Calculated properties

Crystal, Symmetry, Functional, Remark, Energy of mixing from SnGeO4 and SnSiO4 in the I41md structure [meV/atom]
Sn2SiGeO8, "Imm2, No. 44", rigid-ion Morse (force field), doubtful: the cell and its end members may not have kept one structure, 3.273